Computed values

[PBEsol] TaNb (Cmmm), (010) surface, 7.0 Å film: γ_surf = 2.5 J m⁻²
[PBE] arsenopyrite (FeAsS), (100) slab, 10.4 Å thick film (remark: doubtful: it includes the strain energy of another functional's geometry): γ_surf = 1.1 J m⁻²